According to PBE, Ho2Co2Si in No. 43 has a lattice constant a of 9.444 Å, a lattice constant b of 14.24 Å and a lattice constant c of 5.240 Å.

At the PET-OMat-S (machine-learned potential) level, TiCoNiSi3 in No. 160 shows a bulk modulus of 151 GPa.

According to PET-OMAD-S+D3(BJ) (machine-learned potential), MgZnSnSe4 in No. 39 has a volume of 25 Å³/atom.

At the optB88-vdW level, ordered Sc0.5Al0.5N in No. 166 (+3% strain along the [11-20] axis, no transverse cell relaxation) shows a calculated band gap of 0.9 eV.

At the LDA level, SrPbCl4 in No. 166 shows an electron effective mass of 0.65 m_e.

At the PBE+D3 level, TlHg3O2 in No. 51 shows a density of states within about 0.4 eV of the Fermi level of 0.234 states/eV per atom.

At the PBE level, CuNi2O3 in Cmcm shows a density of states within about 0.4 eV of the Fermi level of 0.560 states/eV per atom, a spin polarisation near the Fermi level of 13.18 %, a largest spin moment on one atom of 1.406 μB and an energy relative to the Cmmm order of -21.99 meV/atom.

According to PBE, PbSi5 in No. 156 (ε_[0001] = +2.4%, uniaxial) has a density of states within about 0.2 eV of the Fermi level of 0.181 states/eV per atom.

According to PBEsol+D3(BJ), Cd2SeTe in R3m has a volume of 30 Å³/atom.

According to PET-OMAD-S (machine-learned potential), ScTaAl2As2 in No. 22 (remark: without LO-TO splitting) has a highest zone-center phonon of 391 cm-1.

At the r²SCAN+rVV10 level, BaPbZr2O6 in P4/mmm shows a volume of 15 Å³/atom.

At the PBEsol level, Mg2SSe in P-4m2 shows a bulk modulus of 53 GPa.

At the PBE level, Hf4Al2CN in P-3m1 shows a density of states within about 0.2 eV of the Fermi level of 0.359 states/eV per atom.

According to vdW-DF-C09, VIrSi in No. 189 has a magnetic moment of 0.4 μB/atom.

According to r2SCAN, ordered Cd0.25Mg0.75S0.75Te0.25 in No. 156 has an electron effective mass of 0.24 m_e.

At the SevenNet-0 (machine-learned potential) level, MgMn2Se4 in No. 227 shows a shear modulus (Hill average) of 15.33 GPa, a Young's modulus (Hill average) of 41.78 GPa, an elastic constant C11 of 63.87 GPa, an elastic constant C12 of 44.11 GPa, an elastic constant C44 of 20.58 GPa and a Poisson's ratio (Hill average) of 0.363.